First-principles data

monoclinic Sb4S2SeTe3 (#8) by GW (G0W0 from r²SCAN) -> computed smallest direct gap 0.717 eV
trigonal CsLiSnCl6 (#149) by sX-LDA -> computed smallest direct gap 4.152 eV
trigonal K2CuIrH6 (#164) by DFT-PBEsol -> computed smallest direct gap 1.716 eV
hexagonal lanthanum indate (#194), (11-20) slab, 7.6 Å film by DFT-HSE06 -> computed smallest direct gap 3.620 eV
monoclinic Ba2GaSnAs (#11), (010) slab, 4.6 Å film by DFT-HSE06 -> computed smallest direct gap 1.454 eV
PbSn2S2Se (Cmc21), (001) surface, 8.8 Å film by DFT (LDA) -> computed smallest direct gap 0.953 eV
monoclinic Cd5S2SeTe2 (#8), (010) slab, 8.7 Å film by DFT-HSE06 -> computed smallest direct gap 2.274 eV
AgZnVO4, (100)-oriented film, about 8 Å thick, with Se for the outermost O by DFT-r2SCAN -> computed smallest direct gap 1.649 eV
trigonal HfSn2S6 (#162), 2D sheet, 2 layers by HSE06+D3 -> computed smallest direct gap 1.984 eV
monoclinic In2Al2PSb3 (#8), (010) slab, 10.9 Å film by DFT-HSE06 -> computed smallest direct gap 1.552 eV
rhombohedral In3Al2N4As (#160), (11-20) slab, 3.5 Å film by HSEsol -> computed smallest direct gap 2.518 eV
AgGe2As3 (Cc), (010) surface, 18.3 Å film by DFT-HSE06 -> computed smallest direct gap 0.189 eV
Sr2ZrSnO6 (P21/c), (010) surface, 11.5 Å film by DFT-PBEsol -> computed smallest direct gap 2.729 eV
rhombohedral YSiO (#166), (11-20) slab, 3.8 Å film by HISS -> computed smallest direct gap 0.930 eV
monoclinic TlGeF2Br (#11), 2D sheet, 2 layers by HISS+SOC (remark: doubtful: the cell may not be fully relaxed) -> computed smallest direct gap 3.663 eV
SrCaI4 (P2/m), sheet, 2 layers by HSE06+D3 -> computed smallest direct gap 5.015 eV, hole effective mass (harmonic mean over directions) 3.315 mₑ